First-principles data

polar o-HfO₂ with 6.25% of the cations replaced by Gd and 1.56% of the O sites left vacant as compensation, polar-phase (001) in-plane lattice, ε∥ = -1%, this phase in its lowest-energy epitaxial orientation, single quasirandom Hf₃₀Gd₂O₆₃ supercell by r2SCAN+rVV10 -> mean Gd charge state from Bader partitioning, positive for electron loss 2.19 e, mean Hf charge state from Bader partitioning, positive for electron loss 2.72 e, mean O charge state from Bader partitioning, positive for electron loss -1.37 e